formula; space group; system; method; result
Cd4Ta2O9; P-3c1; -; DFT-r2SCAN; largest eigenvalue of κ_lat (r2SCAN, phonon BTE, T = 300 K) 3.65 W/m·K
Ni4Be3Si; R-3m; (01-15) surface, no spin; DFT-r2SCAN; vacuum work function 4.8 eV
stannite-type CZGeS; -; -; Boltzmann equation in r²SCAN+rVV10; "ratio of coherence conductivity κ_c to total lattice thermal conductivity κ_L at 300 K (BTE with the r2SCAN functional) 1.41 %; κ_L,max/κ_L,min at 300 K (r2SCAN, BTE) 1.16; κ_lat along the lowest-conductivity axis (T = 300 K, BTE, r²SCAN) 9.29 W/m·K; ⟨Γ/ω⟩ (phonon BTE, r2SCAN, 300 K) 2.00 %; average lattice thermal conductivity at 300 K from the Boltzmann transport equation with r2SCAN 10.26 W/m·K"
Ca2Al3Sn; R-3m; -; DFT-r2SCAN; formation energy per atom -0.4 eV atom⁻¹